Formula; Symmetry; Method; Result
K2H6GeO6; R-3; DFT-HSE06; calculated bandgap energy 6.2 eV
SrPbF6; R-3m; DFT-HSE06; lowest zone-center optical phonon frequency (negative if imaginary) -59.13 cm⁻¹